DFT (r2SCAN) run on LaPPt [I4_1md] finished: La 5d projected DOS at the Fermi level (states/eV per La atom) = 0.59, La 4f projected DOS at the Fermi level (states/eV per La atom) = 0.066, Pt 5d projected DOS at the Fermi level (states/eV per Pt atom) = 0.16, P 3p projected DOS at the Fermi level (states/eV per P atom) = 0.20
r2SCAN+rVV10 run on CrS6Ti2 [C2/m] finished: Cr 3d projected DOS at the Fermi level (states/eV per Cr atom) = 0.39, Ti 3d projected DOS at the Fermi level (states/eV per Ti atom) = 0.090, S 3p projected DOS at the Fermi level (states/eV per S atom) = 0.30
DFT (r2SCAN) run on Sr2OsO5 [Pnma] finished: elastic stiffness constant C11 = 144 GPa, elastic stiffness constant C12 = 63.2 GPa, elastic stiffness constant C13 = 49.5 GPa, elastic stiffness constant C22 = 210 GPa, elastic stiffness constant C23 = 73.5 GPa, elastic stiffness constant C33 = 193 GPa
DFT (r2SCAN) run on CCr3V3 [Fd-3m] finished: modulus of rigidity (G) = 137 GPa, elastic modulus = 350 GPa, ν = 0.27, calculated density = 6.65 g/cc, K = 258 GPa, universal anisotropy factor AU = 0.01
DFT (r2SCAN) run on La2IrPdGe4 [Amm2] finished: ε2 at 0.5 eV excluding the intraband (Drude) term = 41, ε2 at 0.75 eV excluding the intraband (Drude) term = 38, ε2 at 1 eV excluding the intraband (Drude) term = 26, ε2 at 1.25 eV excluding the intraband (Drude) term = 20, ε2 at 1.5 eV excluding the intraband (Drude) term = 16, ε2 at 2 eV excluding the intraband (Drude) term = 13
DFT (r2SCAN) run on BiCaLaO6Sr [Pc] finished: effective mass of holes in the b direction = 4.3 m0, effective hole mass along a direction 8° from the a axis = 6.3 m0, hole effective mass mh* at 8° from the (001) normal = 7.2 m0
r2SCAN+rVV10 run on Br8PtZn2 [C2/m] finished: mean Bader charge on zinc atoms = 1.02 e, mean Bader charge on platinum atoms = 0.62 e, mean Bader charge on bromine atoms = -0.33 e
DFT (r2SCAN) run on Cs2DyNp3O12 [R-3m] finished: density of states at the Fermi level with spin-orbit coupling = 0.69 per eV per atom